First-principles data

Crystal, System, Method, Remark, Result
"SiC (polytype 3C, space group F-43m, dopant Ga, C-site dopant occupancy 3.12%, concentration 1.5×10²¹ cm⁻³)", "neutral dopants on a regular lattice, r2SCAN cell of the dopant-free crystal, SOC off", LAK on r2SCAN geometries, not checked against measurements; the valence band edge is ill-defined, theoretical mean energy of the lowest majority-spin impurity band in the gap (above the valence band edge) 0.61 eV; theoretical bottom of the lowest majority-spin impurity band in the gap (above the valence band edge) 0.43 eV; theoretical top of the lowest majority-spin impurity band in the gap (above the valence band edge) 1.08 eV; occupied fraction of the lowest majority-spin defect band in the energy gap 100 %; share on Ga of the lowest majority-spin impurity band in the gap 31 %; share on Ga's neighbors of the lowest majority-spin impurity band in the gap 26 %
GaN (P63mc) with Si on 2.78% of the N sites (1.2×10²¹ cm⁻³), "periodic array of neutral dopants, at the undoped r2SCAN lattice, no spin-orbit coupling", TASK on r2SCAN geometries, not checked against measurements; the valence band edge is ill-defined, theoretical mean energy of the lowest majority-spin impurity band in the gap (above the valence band edge) 0.42 eV; theoretical bottom of the lowest majority-spin impurity band in the gap (above the valence band edge) 0.18 eV; theoretical top of the lowest majority-spin impurity band in the gap (above the valence band edge) 0.63 eV; occupied fraction of the lowest majority-spin defect band in the energy gap 100 %; share on Si of the lowest majority-spin impurity band in the gap 23 %; share on Si's neighbors of the lowest majority-spin impurity band in the gap 28 %
3C-SiC (F-43m) with Al on 3.7% of the C sites (1.8×10²¹ cm⁻³), "periodic array of neutral dopants, at the undoped r2SCAN lattice, no spin-orbit coupling", HSE06 on r2SCAN geometries, not checked against measurements; the valence band edge is ill-defined, theoretical mean energy of the lowest majority-spin impurity band in the gap (above the valence band edge) 0.33 eV; theoretical bottom of the lowest majority-spin impurity band in the gap (above the valence band edge) 0.07 eV; theoretical top of the lowest majority-spin impurity band in the gap (above the valence band edge) 1.60 eV; occupied fraction of the lowest majority-spin defect band in the energy gap 100 %; share on Al of the lowest majority-spin impurity band in the gap 24 %; share on Al's neighbors of the lowest majority-spin impurity band in the gap 37 %
4H-SiC (P63mc) with Sb on 6.25% of the C sites (3.0×10²¹ cm⁻³), "periodic array of neutral dopants, site beside 4 Si (hexagonal), at the undoped r2SCAN lattice, site symmetry 3m, no spin-orbit coupling", HSE06 on r2SCAN geometries, "not checked against measurements; another form is close in energy, and other methods may prefer it; the valence band edge is ill-defined", theoretical mean energy of the lowest majority-spin impurity band in the gap (above the valence band edge) 0.080 eV; theoretical bottom of the lowest majority-spin impurity band in the gap (above the valence band edge) -0.27 eV; theoretical top of the lowest majority-spin impurity band in the gap (above the valence band edge) 0.90 eV; occupied fraction of the lowest majority-spin defect band in the energy gap 100 %; share on Sb of the lowest majority-spin impurity band in the gap 36 %; share on Sb's neighbors of the lowest majority-spin impurity band in the gap 16 %
3C-SiC (F-43m) with Al on 3.12% of the C sites (1.5×10²¹ cm⁻³), "periodic array of neutral dopants, at the undoped r2SCAN lattice, no spin-orbit coupling", TASK on r2SCAN geometries, not checked against measurements; the valence band edge is ill-defined, theoretical mean energy of the lowest majority-spin impurity band in the gap (above the valence band edge) 0.77 eV; theoretical bottom of the lowest majority-spin impurity band in the gap (above the valence band edge) 0.60 eV; theoretical top of the lowest majority-spin impurity band in the gap (above the valence band edge) 1.27 eV; occupied fraction of the lowest majority-spin defect band in the energy gap 100 %; share on Al of the lowest majority-spin impurity band in the gap 20 %; share on Al's neighbors of the lowest majority-spin impurity band in the gap 31 %
"hexagonal SiC (4H, P6₃mc) with 1.3×10²¹ Al atoms/cm³ occupying 2.78% of the C positions", "periodically repeated neutral dopants, k site coordinated by 4 Si, r2SCAN lattice constants of the pristine host, site symmetry 3m, no SOC", DFT-r2SCAN, "not checked against measurements; another form is close in energy, and other methods may prefer it", theoretical mean energy of the lowest majority-spin impurity band in the gap (above the valence band edge) 0.73 eV; theoretical bottom of the lowest majority-spin impurity band in the gap (above the valence band edge) 0.43 eV; theoretical top of the lowest majority-spin impurity band in the gap (above the valence band edge) 1.15 eV; occupied fraction of the lowest majority-spin defect band in the energy gap 100 %; share on Al of the lowest majority-spin impurity band in the gap 21 %; share on Al's neighbors of the lowest majority-spin impurity band in the gap 33 %
"hexagonal SiC (4H, P6₃mc) with 1.3×10²¹ Bi atoms/cm³ occupying 2.78% of the C positions", "ordered neutral h-site dopants, 4 Si neighbors, undoped-host lattice (r2SCAN), site sym. 3m, w/o SOC", DFT-r2SCAN, "not checked against measurements; another form is close in energy, and other methods may prefer it; the valence band edge is ill-defined", theoretical mean energy of the lowest majority-spin impurity band in the gap (above the valence band edge) 0.23 eV; theoretical bottom of the lowest majority-spin impurity band in the gap (above the valence band edge) -0.02 eV; theoretical top of the lowest majority-spin impurity band in the gap (above the valence band edge) 0.92 eV; occupied fraction of the lowest majority-spin defect band in the energy gap 100 %; share on Bi of the lowest majority-spin impurity band in the gap 28 %; share on Bi's neighbors of the lowest majority-spin impurity band in the gap 14 %
3C-SiC (F-43m) with Ga on 3.7% of the C sites (1.8×10²¹ cm⁻³), "periodic array of neutral dopants, at the undoped r2SCAN lattice, no spin-orbit coupling", TASK on r2SCAN geometries, not checked against measurements; the valence band edge is ill-defined, theoretical mean energy of the lowest majority-spin impurity band in the gap (above the valence band edge) 0.42 eV; theoretical bottom of the lowest majority-spin impurity band in the gap (above the valence band edge) -0.08 eV; theoretical top of the lowest majority-spin impurity band in the gap (above the valence band edge) 1.52 eV; occupied fraction of the lowest majority-spin defect band in the energy gap 100 %; share on Ga of the lowest majority-spin impurity band in the gap 33 %; share on Ga's neighbors of the lowest majority-spin impurity band in the gap 27 %